## defect complex of W_Ga and F near the interface of amorphous HfO₂ on amorphous InGaZnO₄, 2.8 Å into the amorphous InGaZnO4 from interface 1
hybrid DFT (HSE06) results
remark: one site in one model; shallow levels aren't counted; its depth differs with its charge
stable charge state q for any E_F in the a-InGaZnO₄ gap: 2 e